First-principles data

At the r²SCAN level, Cl on O's site in amorphous In-Ga-Zn oxide (In:Ga:Zn = 5:1:6) (charge -1, as a chloride ion, with two electrons trapped near it, with Cl bonded to Ga at 2.23 Å, In at 2.66 Å, In at 2.82 Å) (remark: a learned potential made the glass; in a larger cell the conduction band may take its electrons) shows a highest defect-mode frequency in the harmonic, fixed-host approximation of 292 cm^-1 and a Bader effective charge of that Cl of -0.61 e.
According to r²SCAN, Na_i in Pb2ZrTiO6 [R3m, no. 160] has a dNN(Na–O) at q = +1 of 2.14 Å and a dNN(Na–O) at q = 0 of 2.16 Å.
According to r²SCAN, molecular O2 trapped interstitially in an amorphous In/Ga/Zn oxide, In:Ga:Zn = 4:1:1 (site bordering a void, geometry at charge 0: spin-triplet O2, both O atoms without metal bonds) (remark: a learned potential made the glass; not checked against measurements, and a related check on crystals missed; one site in one model) has a charge-state transition level (-/0) under the CBM of 0.33 eV.
According to LAK on r²SCAN geometries, an O atom (bonded to 2 In and 1 Ga; 3.54 Å from the defect) at interstitial H (charge -1; as a hydroxyl; nearest metals In at 2.5 Å, Zn at 2.5 Å, In at 2.9 Å, Zn at 3.0 Å and In at 3.2 Å) in a-In–Ga–Zn–O with cation ratio In:Ga:Zn = 2:2:1 (remark: such values missed their lab check; a learned potential made the glass; metals trap two of the electrons, and in HSE06 such forms are almost never as stable as charge +1; includes a lasting rearrangement of the glass) has a ¹⁷O quadrupolar coupling constant C_Q of 5.00 MHz.
At the PBEsol on rescaled r²SCAN geometries level, a free-standing 1.56 nm diameter [100] nanowire of Au [Fm-3m] (45 atoms per repeat, 300 K, current along the wire) (remark: not checked against measurements) shows a conductance in the ballistic limit of 17.3 G₀, a specific ballistic conductance Gb/A of 0.714 ×10¹⁵ S/m², a ratio of ballistic conductance per cross-sectional area to that of the bulk of 0.808 and a σ/σ_bulk in the constant relaxation time approximation with τ = τ_bulk of 0.678.
At the r²SCAN+rVV10 with HSE06 band edges level, Rh_Mo in 2H-MoS2 (under the most favourable growth conditions for the dopant, Δμ_Rh = -1.17 eV and Δμ_Mo = -2.38 eV relative to the elemental phases) (remark: a lower state may be missing; the defect may not keep this charge in a larger cell; not checked against measurements) shows a formation energy in the -3 charge state with the Fermi level at the valence band maximum of 6.96 eV.
At the r²SCAN level, an O atom (bonded to 3 In and 1 Zn; 3.17 Å from the defect) at an O vacancy holding two H (charge +2; as one H on metal and a hydroxyl; the missing O was bonded to 2 In, 1 Ga and 1 Zn; nearest metals In at 2.1 Å, Zn at 2.2 Å, In at 2.2 Å, Ga at 2.4 Å and Ga at 3.7 Å) in a-In–Ga–Zn–O with cation ratio In:Ga:Zn = 10:1:1 (remark: not checked against measurements; a learned potential made the glass; without the cell's charged background, about 0.2 eV higher per unit of positive charge; with the core hole its sign may differ) shows an initial-state oxygen 1s core-electron binding energy minus its mean value in the film without defects of 0.36 eV and a ΔEB(O 1s, initial state) with respect to the same site in the defect-free cell of 0.20 eV.
At the r²SCAN ΔSCF level, an O atom (bonded to 4 Zr at 2.20 to 2.23 Å; 4.4 Å into the monoclinic ZrO2(010) from the electrode's outer plane) in a stack of stack of ZrO2 (monoclinic, (010) orientation) between TiN(001) electrodes with its oxygen content raised by 5.5 atoms/nm² (remark: atoms' shifts narrowly missed their lab check; one small model of the interface; the oxide's binding energies are probably too high) shows an O 1s CEBE (zero at EF, scale calibrated to one measured line) of 530.59 eV.
According to rev-vdW-DF2, MoO2Cl2* + Zn* → MoO2Cl* + ZnCl* on Mo(110) (remark: this method missed its lab check; only an estimate, as no saddle converged) has a transition-state energy relative to the separately adsorbed reactants of 0.75 eV.
At the r²SCAN level, a Zn atom (neighbours O at 1.92, 1.97 and 2.03 Å; nearest metal Ga at 2.87 Å; 3.82 Å from the defect) at an O vacancy holding one H (charge 0; as H on metal; the missing O was bonded to 1 Ga and 3 Zn; nearest metals Ga at 1.6 Å, Zn at 1.8 Å, Zn at 2.2 Å, Zn at 3.7 Å and Zn at 3.8 Å) in reduced-density amorphous InGaZnO4 (ρ = 4.75 g cm⁻³) (remark: a learned potential made the glass; this form is never the stable one in HSE06) shows an atomic s spin population ρs in the PAW sphere of 0.029 electrons, a l = 1 projected spin population in the atom's PAW augmentation sphere of 0.033 electrons and a d spin density integrated over the atom's PAW sphere of 0.017 electrons.
According to r²SCAN-D4//PBE0-D3(BJ), the gas-phase reaction Cd(OiPr)2 → CdH(OiPr) + Me2CO (remark: not checked against measurements) has a reaction enthalpy ΔHr at T = 298 K of 43.9 kJ/mol.
At the PBEsol on rescaled r²SCAN geometries level, the substitutional-interstitial Si-C pair (Si on the Cu site) in Cu [Fm-3m, no. 225] (4.04 Å pair in a 108-site cell, 1 host atom common to both first shells, C–Cu coordination number 6) (remark: not checked against measurements) shows a binding energy (positive for attraction) of 0.005 eV.
According to r²SCAN+rVV10//rev-vdW-DF2, the reaction Mo(N(CH3)2)(NH3)* → Mo(NH3)* + N(CH3)2* on Mo/N-terminated β-Mo2N(001) (remark: the same calculation in rev-vdW-DF2 missed its lab check) has an ETS − EIS, with the adsorbed reactant as initial state of 0.87 eV.
At the HSE level, Cr on Si's site in 4H-SiC [P63mc] (4H polytype, charge -1, spin 3/2, on the quasi-cubic site of Si, about Cs symmetry, nucleus: C with 3 Si at 1.82 to 1.85 Å and 1 Cr at 2.03 Å, 2.03 Å from the atom with the most spin) shows a carbon-13 contact hyperfine coupling of -10.1 MHz, a dipolar ¹³C hyperfine coupling constant T (A∥ = a_iso + 2T) of 1.42 MHz, a Voronoi spin population of the atom of 0.006 electrons, a s contribution to the site's PAW-sphere spin magnetisation of -0.005 electrons and a local p-channel spin population (PAW-sphere projection) of -0.020 electrons.
According to r²SCAN+rVV10, substitutional Y on the Hf site with a paired O vacancy at the 180° domain boundary on the (010) plane in polar Pca2₁ Hf0.5Zr0.5O2 (with the tetragonal pattern reversed and the polar layers in register, which is locally Pbca, cations ordered in planes that alternate along c, charge +1, defect at (0, 0, 0) and (-0.25, -0.25, -0.25) of the non-polar parent's cell, 3-fold O site, one defect per 53 Å² of wall) has a shortest yttrium bond at the most stable domain-wall position of 2.23 Å, an AIM charge of Y (Bader partitioning) at its optimal site at the domain wall of 2.27 e, a minimum Y bond length in the lower-energy domain of 2.23 Å and an Y Bader charge in the more stable domain of 2.27 e.
At the r²SCAN+rVV10 level, the band of the C-H stretch of CH bonded to two C and Hf (5 modes per cell) at the reacting site before the step O-H* + O-Hf(C5H5)(NMe2)2* → (O)2Hf(C5H5)(NMe2)* + HNMe2 (earlier: HfCp(NMe2)3 binds at O-H and loses NMe2 as HNMe2) on amorphous SiO2 with 4.1 OH per nm² (1.5 nm² cell) (remark: not checked against measurements; one small patch, and a learned potential made the glass) shows a per-cell infrared absorption intensity for light polarized normal to the surface of 1.7 km/mol.